Simulation summary

At the RPBE ΔSCF on r2SCAN+rVV10 geometries level, a surface Cu atom (bonded to H and 9 Cu, and to Ge of the adsorbate; 0.1 Å above the adsorbate-free surface's top heavy atom; one of 2 alike) beside intact adsorbed Ge2H6 on pristine copper (111) substrate (surface coverage 1.14 nm⁻²) (remark: its lab check passed, but had no case like this; partly dissociated, with a bond stretched by over 18%; at best metastable, as a reacted form is lower) shows a core-level Cu 2p3/2 binding energy (from the Fermi level, calibrated to one measured line) of 933.17 eV and a core-level Cu 2p3/2 binding-energy shift (relative to the substrate's own line) of 0.36 eV.